DFT results

Formula, Symmetry, Case, Theory, Remark, Result
InAgY₄, P4/mmm, -, PBEsol, -, density of electronic states g(E) within roughly 0.2 eV on either side of the Fermi level 1.309 states/eV per atom; Hill-averaged shear modulus GH 28.19 GPa; VRH Young's modulus 72.38 GPa; single-crystal elastic constant C11 80.36 GPa; single-crystal elastic constant C12 34.56 GPa; single-crystal elastic constant C13 49.04 GPa
YPd2Si, P63/mmc, "(10-10) surface, 7.3 Å film", r2SCAN, -, calculated electronic band gap 0.00 eV
Bi₃Zn₂Mg₂K, R3̄m, -, r2SCAN, doubtful: the cell and its end members may not have kept one structure, "energy of mixing ΔE_mix (reference states: KMg₄Bi₃ and KZn₄Bi₃, both in space group R3̄m) -28.07 meV/atom"
NiCoRu₂(112̄0) slab, R3̄m, 5.2 Å film, HSE06, -, net magnetization 1.56 Bohr magnetons per atom